a single platinum atom on the (100) face of palladium was studied in transition-state theory on r²SCAN+rVV10 with PBEsol's prefactor (remark: this method missed its lab check on barriers; the slab's magnetism may be an artefact; the prefactor is assumed, and may be tenfold off), where its exchange frequency per pathway with a surface atom at 25 °C equals 0.11 s⁻¹, its exchange frequency per pathway with a surface atom at 100 °C equals 53 s⁻¹, its exchange frequency per pathway with a surface atom at 250 °C equals 60000 s⁻¹ and its exchange frequency per pathway with a surface atom at 400 °C equals 2.9e+06 s⁻¹.

Within transition-state theory on r²SCAN+rVV10, a single gold adatom on copper (110) subjected to 1.5% in-plane biaxial compression (remark: not checked against measurements; the prefactor is assumed, and may be tenfold off) is found to have an exchange frequency per pathway with a surface atom at 25 °C of 9.2e+06 s⁻¹, an exchange frequency per pathway with a surface atom at 100 °C of 1e+08 s⁻¹, an exchange frequency per pathway with a surface atom at 250 °C of 1.6e+09 s⁻¹ and an exchange frequency per pathway with a surface atom at 400 °C of 7.5e+09 s⁻¹.

Within transition-state theory on PBEsol, a single tantalum atom on the (211) face of tungsten (remark: the same calculation in r2SCAN+rVV10 missed its lab check on barriers; the prefactor is assumed, and may be tenfold off) is found to have an exchange frequency per pathway with a surface atom at 25 °C of 6.3e-22 s⁻¹, an exchange frequency per pathway with a surface atom at 100 °C of 3.4e-15 s⁻¹, an exchange frequency per pathway with a surface atom at 250 °C of 1.6e-07 s⁻¹ and an exchange frequency per pathway with a surface atom at 400 °C of 0.0029 s⁻¹.

a single nickel atom on the (211) face of molybdenum was studied in transition-state theory on RPBE with r²SCAN+rVV10's prefactor (remark: the same calculation in r2SCAN+rVV10 missed its lab check on barriers; the prefactor is assumed, and may be tenfold off), where its exchange frequency per pathway with a surface atom at 25 °C equals 7.7e-13 s⁻¹, its exchange frequency per pathway with a surface atom at 100 °C equals 6.9e-08 s⁻¹, its exchange frequency per pathway with a surface atom at 250 °C equals 0.030 s⁻¹ and its exchange frequency per pathway with a surface atom at 400 °C equals 41 s⁻¹.

a single Mo adatom on Al(111) with Si in a quarter of its top layer was studied in transition-state theory on r²SCAN+rVV10 (remark: not checked against measurements; the adatom is metastable, as it's lower once it enters or rearranges the surface; the added element's arrangement is assumed; the prefactor is assumed, and may be tenfold off; only a scale, as the barrier is under 3 kT), where its exchange frequency per pathway with a surface atom at 400 °C equals 5.5e+11 s⁻¹.